First-principles data

According to r2SCAN, monoclinic Na3Ca(CO3)(PO4) (P2_1/m) has a ΔE_f of -2.4 eV/atom.
According to r²SCAN shifted to the HSE06 gap, orthorhombic Tb2HfS5 (terbium hafnium sulfide) (Pnma) has a refractive index at 589 nm for light polarized along a of 2.97, a refractive index for 589 nm light polarised parallel to the b-axis of 3.04 and a c-axis refractive index at 589 nm of 2.97.